First-principles data

Crystal; Symmetry; Theory; net spin moment [Bohr magnetons per atom]
NaNb4O10; Cmmm; r2SCAN meta-GGA; 0.00
La5Cu4P4O4Cl2; I4/mmm; r2SCAN meta-GGA; 0.00
orthorhombic In₂Ti₃TeO₁₂; Cmm2; r2SCAN meta-GGA; 0.00
orthorhombic ScMgPt; Fddd; GGA-PBE; 0.00
rhombohedral GaCrF₆; R3̄; r2SCAN meta-GGA; 0.38
palmierite-type Ba₃Nb₂O₈; -; r2SCAN+rVV10; 0.00
Li2VIO7; P-1; r2SCAN+U; 0.00
triclinic K₂Zn₂W₃O₁₂; P1; r2SCAN meta-GGA; 0.00